Calculated properties

Q: What does PBEsol+DMFT at 600 K with no U on the anions give for Fe2WO5 (space group Cc) (double counting: following, bands: pbesol, kelvin: 600, wavelength: 633)?
A: The PM-state gap in the DMFT optical-response calculation is 1.2 eV, the reflectance at a wavelength of 633 nm from dynamical mean-field theory is 20 %, the α<sub>DMFT</sub>(λ = 633 nm) is 4.3 per μm, the photon energy at α = 5 × 10⁴ cm⁻¹ for an insulator in DMFT is 2.0 eV and the solar-weighted absorptance of the 200-nm-thick insulator film from dynamical mean-field theory is 50 %.

Q: What does r2SCAN+DMFT at 600 K with no U on the anions give for Ta2V4O9 (space group P-3c1) (double counting: following, bands: r2scan, kelvin: 600, wavelength: 633)?
A: The PM-state gap in the DMFT optical-response calculation is 1.9 eV, the reflectance at a wavelength of 633 nm from dynamical mean-field theory is 19 %, the α<sub>DMFT</sub>(λ = 633 nm) is 2.7 per μm, the photon energy at α = 5 × 10⁴ cm⁻¹ for an insulator in DMFT is 2.2 eV and the solar-weighted absorptance of a 200 nm layer from dynamical mean-field theory is 32 %.

Q: What does PBEsol+DMFT at 600 K with no U on the anions give for TlFeO3 (space group Pnma) (double counting: following, bands: pbesol, kelvin: 600, wavelength: 633) (remark: as a metal, which may be false)?
A: The PM-state gap in the DMFT optical-response calculation is 0.0 eV, the reflectance at a wavelength of 633 nm from dynamical mean-field theory is 19 %, the α<sub>DMFT</sub>(λ = 633 nm) is 11.2 per μm, the ratio of DMFT to DFT optical spectral weight up to 0.5 eV is 32 %, the solar absorptivity of the planar metal surface from dynamical mean-field theory is 79 % and the DMFT-calculated visible light transmission (VLT) through a 10 nm metal layer is 72 %.

Q: What does PBEsol+DMFT at 600 K with no U on the anions give for FeO (space group Immm) (double counting: following, bands: pbesol, kelvin: 600, wavelength: 633)?
A: The PM-state gap in the DMFT optical-response calculation is 1.0 eV, the reflectance at a wavelength of 633 nm from dynamical mean-field theory is 13 %, the α<sub>DMFT</sub>(λ = 633 nm) is 0.2 per μm, the photon energy at α = 5 × 10⁴ cm⁻¹ for an insulator in DMFT is 3.3 eV and the solar-weighted absorptance of a 200 nm layer from dynamical mean-field theory is 9 %.

Q: What does r2SCAN+DMFT at 600 K with no U on the anions give for TiNiBi<sub>2</sub>O<sub>6</sub> (space group R3) (double counting: following, bands: r2scan, kelvin: 600, wavelength: 633)?
A: The PM-state gap in the DMFT optical-response calculation is 2.6 eV, the reflectance at a wavelength of 633 nm from dynamical mean-field theory is 22 %, the α<sub>DMFT</sub>(λ = 633 nm) is 0.0 per μm, the photon energy at α = 5 × 10⁴ cm⁻¹ for an insulator in DMFT is 3.1 eV and the solar-weighted absorptance of the 200-nm-thick insulator film from dynamical mean-field theory is 7 %.

Task: estimate the PBEsol+DMFT at 600 K with no U on the anions result for PdFe<sub>2</sub>MgO<sub>6</sub> (space group R3) (double counting: following, bands: pbesol, kelvin: 600, wavelength: 633).
Answer: PM-state gap in the DMFT optical-response calculation 0.6 eV, reflectance at a wavelength of 633 nm from dynamical mean-field theory 15 %, α<sub>DMFT</sub>(λ = 633 nm) 3.3 per μm, photon energy at α = 5 × 10⁴ cm⁻¹ for an insulator in DMFT 0.8 eV and solar-weighted absorptance of a 200 nm layer from dynamical mean-field theory 80 %